Computed values

At the r2SCAN+rVV10 level, the band of the Si-O stretch of O bonded to Hf and Si (the lower in wavenumber of 2 such; one mode per cell) at the reacting site after the step O-H* + O-Hf(NEtMe)3* → (O)2Hf(NEtMe)2* + HNEtMe (earlier: Hf(NEtMe)4 binds at O-H and loses NEtMe as HNEtMe) on amorphous SiO₂ surface carrying 4.1 × 10¹⁴ OH/cm² (in-plane cell area of 1.5 nm²) (remark: not checked against measurements; one small patch, and a learned potential made the glass; the product may have lower forms) shows an infrared band strength per cell for out-of-plane polarisation of 0.6 km/mol. At the rev-vdW-DF2 level, the band of the bend of SiH bonded to three Si (2 modes per cell) at the reacting site after the step SiH2Cl2(g) → SiHCl2* + H* (at the two atoms of one dimer (bare Si and bare Si)) on clean Si(001)-(2×1) surface (in-plane cell area of 2.4 nm²) (remark: not checked against measurements; the product may have lower forms) shows an infrared band strength per cell for out-of-plane polarisation of 0.5 km/mol.